DFT results

crystal  theory  remark  transition-state energy relative to the adsorbed reactant [eV]
the reaction SiH* → H* + Si* on Ir(100)  optB88-vdW//rev-vdW-DF2  the same calculation in rev-vdW-DF2 missed its lab check  0.82